Computed values

Crystal & Space group & System & Method & Remark & Result \\
\hline
Ag$_{2}$WS$_{4}$ & I$\bar{4}$2m, #121 & - & SCAN & - & calculated direct band gap 1.818 eV \\
Ti$_{5}$Mo & P$\bar{1}$, #2 & - & GGA-PBEsol & - & lowest optical-branch frequency at the BZ center (negative for an imaginary mode) 121.8 1/cm \\
BaIrNiCu & R3m, #160 & biaxially strained by -0.8% in the (0001) plane & HSE & - & calculated band gap E$_{g}$ 0.0 eV \\
TiHfSi2 & Pmc21 & - & PET-OMat-S (machine-learned potential) & - & enthalpy of formation -0.8 eV per atom \\
HfCu$_{4}$Au & F$\bar{4}$3m, #216 & - & BLYP & - & average volume per atom 15 Å³ per atom \\
KBrCl2 & R-3m & - & GGA-PBEsol & - & C$_{11}$ 10.76 GPa; C$_{12}$ 7.90 GPa; C$_{13}$ 9.57 GPa; C$_{33}$ 23.35 GPa; C$_{44}$ 0.28 GPa; largest normal-mode wavenumber at the simulation cell's Brillouin-zone center 273.3 1/cm \\
Zn$_{2}$Ge$_{2}$Bi$_{3}$As & C2, #5 & - & r²SCAN & without LO-TO splitting & top zone-centre optical mode 232 1/cm \\
Rb$_{2}$SiH$_{6}$ & Fm$\bar{3}$m, #225 & - & r²SCAN & - & lowest optical-branch frequency at the BZ center (negative for an imaginary mode) 87.69 1/cm \\